Simulation summary

Task: estimate the LDA result for MnPd (space group Pm-3m) (remark: not the ground state; doubtful).
Answer: spin polarisation near the Fermi level -48.17 %